Calculated properties

| Compound | Method | Remark | Segregation energy from the same defect in bulk TaN (negative if bound) [eV] |
|---|---|---|---|
| diffusion of the O interstitial or interstitialcy along the Σ7 (21-30) twin boundary in WC-type TaN | PBEsol | not checked against measurements | -4.01 |